Computed values

Formula & Case & Theory & Remark & Common logarithm of the Cl-terminated Si to SiO₂ uptake-rate ratio at T = 400 °C & Common logarithm of the Cl-terminated Si to SiO₂ uptake-rate ratio at T = 500 °C & Common logarithm of the Cl-terminated Si to SiO₂ uptake-rate ratio at T = 600 °C \\
\hline
Si(100)-(2×1), with one Cl on each dimer atom versus amorphous SiO2 with 4.1 OH per nm² & initial uptake of Si3H8 with no inhibitor, precursor at 10 Pa & transition-state theory on HSE06-D3(BJ)//r2SCAN+rVV10 (no better than guessing on published processes) & r2SCAN+rVV10 missed its lab check on sticking probabilities; first steps on ideal surfaces, not a film's selectivity; one patch of a glass that a learned potential made; the slab has a lower form; this approach missed its lab check on selectivity; uptake on Cl-terminated Si is rough & -3.5 & -3.1 & -2.8 \\